Computed values

r2SCAN with half a core hole gives an O atom (neighbours Ga at 1.82 Å (which has 4 O), Zn at 1.98 Å (5 O), Zn at 2.03 Å (4 O), In at 2.24 Å (6 O); 2.3 Å from the defect) at an O vacancy (charge +2; the missing O was bonded to 2 Ga and 2 Zn; nearest metals Ga at 2.1 Å, Zn at 2.2 Å, Zn at 2.3 Å, Ga at 2.3 Å and In at 3.4 Å) in amorphous InGaZnO₄ generated with a cooling rate of 3 K/ps (1 eV broadening, energy scale calibrated to ZnO's measured peak) (remark: not checked against measurements; a learned potential made the glass) an absolute height of the 1st of 2 peaks in the oxygen K-edge absorption spectrum of 1.00 Mb and an O K-edge XAS intensity at the top of peak 2 of 2 (as a cross section) of 0.92 Mb.